First-principles data

With HSE06, we obtain for the (100) surface of WMnNi2 (space group I4/mmm) (7.1 Å thick) (remark: doubtful: it includes the strain energy of another functional's geometry) a surface energy of 2.08 J/m².
Calculations on the (110) surface of Ru (space group Fm-3m) (8.0 Å film) with SevenNet-l3i5 (machine-learned potential) yield a surface energy of 2.99 J/m².
With r2SCAN, we obtain for the (010) surface of NbNiGe (space group Pnma) (5.6 Å film) a surface energy of 2.43 J/m².
With r2SCAN+SOC, we obtain for the (001) surface of TaPd2 (space group I4/mmm) (16.7 Å film) a surface energy of 2.19 J/m².
With HSE06, we obtain for the (010) surface of MgCd2Se3 (space group Imm2) (12.8 Å thick) a surface energy of 0.32 J/m².
With HSE06, we obtain for the (100) surface of Cs2SnBr4I2 (space group I4/mmm) (11.9 Å thick) a surface energy of 0.07 J/m².
With MACE-MPA-0 (machine-learned potential), we obtain for the (10-10) surface of Sc3Pt2Ga3 (space group P-62m) (6.1 Å thick) a surface energy of 1.41 J/m².
Calculations on the (10-10) surface of C14 Laves phase CaCd2 (10.3 Å thick) with SevenNet-l3i5 (machine-learned potential) yield a surface energy of 0.38 J/m².
Calculations on the (010) surface of Nb5Al (space group Cmmm) (6.8 Å thick) with r2SCAN yield a surface energy of 2.62 J/m².
With HSE06, we obtain for the (11-20) surface of VNbCSn (space group P-6m2) (4.7 Å thick) (remark: doubtful: it includes the strain energy of another functional's geometry) a surface energy of 2.00 J/m².
Calculations on the (0001) surface of D019 Ti3Sn (9.4 Å thick) with LDA yield a surface energy of 1.80 J/m².
Calculations on the (11-20) surface of CoAuIn3 (space group P3m1) (9.0 Å thick) with PBEsol yield a surface energy of 0.93 J/m².
With LDA, we obtain for the (110) surface of Cs2KRhCl6 (space group Fm-3m) (11.2 Å thick) (remark: doubtful: it includes the strain energy of another functional's geometry) a surface energy of 0.26 J/m².
Calculations on the (11-20) surface of Co5Pd3 (space group R3m) (3.9 Å thick) with r2SCAN+rVV10 (remark: doubtful: it includes the strain energy of another functional's geometry) yield a surface energy of 2.30 J/m².
Calculations on the (11-20) surface of CsTlO2 (space group R-3m) (7.1 Å film) with r2SCAN yield a surface energy of 0.26 J/m².
Calculations on the (100) surface of CaPdAgSi2 (space group I-4m2) (10.5 Å thick) with rMS-RPBEl (remark: doubtful: it includes the strain energy of another functional's geometry) yield a surface energy of 1.06 J/m².
With MACE-MPA-0 (machine-learned potential), we obtain for the (11-20) surface of Ca2LaZn2Ga2 (space group R-3m) (6.6 Å thick) a surface energy of 0.83 J/m².
With HSEsol, we obtain for the (100) surface of LaMnFeSi2 (space group I-4m2) (7.9 Å thick) (remark: doubtful: it includes the strain energy of another functional's geometry) a surface energy of 1.91 J/m².
With HISS, we obtain for the (001) surface of Mg5ZnGa6 (space group Immm) (12.7 Å thick) (remark: doubtful: it includes the strain energy of another functional's geometry) a surface energy of 0.69 J/m².
Calculations on the (110) surface of Ca3Mg4Sc (space group P4/mmm) (5.3 Å film) with HSE06 (remark: doubtful: it includes the strain energy of another functional's geometry) yield a surface energy of 0.65 J/m².
Calculations on the (100) surface of Mg4In3Ga2 (space group C2/m) (9.2 Å film) with PBEsol yield a surface energy of 0.68 J/m².
Calculations on the (110) surface of Au6Ag2Ge (space group Cmmm) (13.8 Å thick) with WC (remark: doubtful: it includes the strain energy of another functional's geometry) yield a surface energy of 0.94 J/m².
With r2SCAN, we obtain for the (010) surface of TlNi3O6 (space group C2/m) (12.7 Å thick) (remark: doubtful) a surface energy of 0.99 J/m².
With HISS, we obtain for the (010) surface of BiAsS3 (space group Pnma) (5.7 Å thick) (remark: doubtful: it includes the strain energy of another functional's geometry) a surface energy of 0.22 J/m².
Calculations on the (110) surface of TiAuCuIn (space group F-43m) (4.5 Å thick) with PBEsol yield a surface energy of 1.21 J/m².
Calculations on the (010) surface of ScRh6Ga5 (space group Cmmm) (6.4 Å thick) with r2SCAN+SOC yield a surface energy of 1.62 J/m².
Calculations on the (100) surface of Cs2Te3 (space group Immm) (4.4 Å thick) with LAK (remark: doubtful: it includes the strain energy of another functional's geometry) yield a surface energy of 0.11 J/m².
Calculations on the (010) surface of LaRuSi2 (space group P21/m) (10.2 Å film) with HSE06 (remark: doubtful: it includes the strain energy of another functional's geometry) yield a surface energy of 1.53 J/m².
With PET-OMat-S (machine-learned potential), we obtain for the (11-20) surface of NaFeH3 (space group P6_3/mmc) (7.5 Å thick) a surface energy of 0.34 J/m².
Calculations on the (101) surface of LaPdBi2 (space group P4/nmm) (8.4 Å film) with HSE06 (remark: doubtful: it includes the strain energy of another functional's geometry) yield a surface energy of 0.66 J/m².
With r2SCAN, we obtain for the (001) surface of CaLaAgSe3 (space group P2_1/m) (17.9 Å thick) a surface energy of 0.37 J/m².
Calculations on the (001) surface of CaNi4Si2 (space group P4_2/mnm) (5.4 Å thick) with r2SCAN yield a surface energy of 1.89 J/m².